Calculations on Pb₂Cs₃Cl₉ [#164] with r2SCAN+rVV10 yield a real part of the relative permittivity at 633 nm of 4.0 and an absorptive part ε2 of the complex permittivity for 633 nm light of 0.93. Calculations on In₂YBa [#123] with r2SCAN meta-GGA yield a real part of the relative permittivity at 633 nm of -6.7 and an absorptive part ε2 of the complex permittivity for 633 nm light of 24. Calculations on AuNb₂Hf [#99] with r2SCAN meta-GGA yield a real part of the relative permittivity at 633 nm of -5.9 and an absorptive part ε2 of the complex permittivity for 633 nm light of 23. Calculations on Mn₅Mo [#216] with r2SCAN meta-GGA yield a real part of the relative permittivity at 633 nm of -2.5 and an absorptive part ε2 of the complex permittivity for 633 nm light of 39.